Computed values

With r2SCAN+rVV10, we obtain for Sc2Sn3N4 in P3m1 an E_f of -0.9 eV/atom. Calculations on SrMgFe2 in I4/mmm with r²SCAN yield a volumetric mass density of 3.73 g/cm³, an energy relative to the most stable decomposition products of 182 meV atom⁻¹, an E_coh of 3.07 eV/atom and a DOS(E_F) of 0.49 per eV per atom. With r²SCAN, we obtain for CuAl2PN4 in Pmn2_1 a volume of 10 Å³/atom. Calculations on CuSc2O3(TeO3) in P21/c with r2SCAN+rVV10 yield a volumetric mass density of 5.09 g/cm³, an energy relative to the most stable decomposition products of 81 meV atom⁻¹ and an E_coh of 5.62 eV/atom. Calculations on Al2B5 in C2/m with r²SCAN yield an E_f of 0.0 eV/atom. With r²SCAN, we obtain for Sm2MgS4 in Fd-3m (remark: 4f levels left out) a calculated VBM–CBM gap of 2.0 eV. With r2SCAN+rVV10, we obtain for a (010)-oriented surface of Fr4SrCdTe4 in I222 an E_surf of 0.2 J m-2. With r2SCAN+rVV10, we obtain for Cu2SnTaTe5 in C2 a volume of 29 Å³/atom. With the learned potential PET-MAD, at its own relaxed structure and not DFT's, we obtain for WO in Pm-3m a MLIP-relaxed volume of 11.64 Å³/atom, an E_f (MLIP energies, MLIP-relaxed geometries) of -1.221 eV/atom and a machine-learned force field energy above the hull of competing phases at MLFF-optimised geometries of 357 meV atom⁻¹. With r2SCAN+rVV10, we obtain for PdCrSe3 in P-1 an E_f of -0.6 eV/atom. Calculations on Cu5MnO4 in P2_1/c with r2SCAN+U yield an E_f of -0.9 eV/atom. With r2SCAN+U, we obtain for LiFe(SO4)F in P21/c a volume of 12 Å³/atom. Calculations on Be2Nb2O7 in P-1 with GGA-PBEsol yield a volume of 10 Å³/atom. With r²SCAN, we obtain for a (101)-oriented surface of GdTi4Fe5 in P4/m an E_surf of 1.8 J m-2. Calculations on BaSnSb2S6 in P6_3/mmc with r²SCAN yield an E_f of -0.8 eV/atom. With r²SCAN, we obtain for VCoP2 in P-3m1 (treated as non-magnetic) an E_f of -0.7 eV/atom.